| Formula | Symmetry | Functional | ΔE_hull [meV per atom] | Cohesive energy [eV/atom] | D_calc [g cm⁻³] | Formation energy with SOC [eV/atom] |
|---|---|---|---|---|---|---|
| Rb6AgI5 | C2/m | r2SCAN+rVV10 | 52 | 2.66 | 3.60 | -1.361 |